Calculated properties

Compound & Case & Theory & Remark & ¹⁷⁷Hf isotropic hyperfine parameter a_iso [MHz] & ¹⁷⁷Hf dipolar HFC A_dip (A∥ = A_iso + 2A_dip) [MHz] \\
\hline
baddeleyite-type hafnium dioxide & point defect Coᵢ, charge 0, spin 1/2, about C1 symmetry, nucleus: Hf with 7 O at 2.10 to 2.26 Å and 1 Co at 2.75 Å, 2.75 Å from the atom with the most spin & DD-PBE0 on HSE06 geometries & hardly checked against measurements for such a metal; the orbital term is left out, and may be large; the isotropic part lacks core polarization & -5.23 & -4.28 \\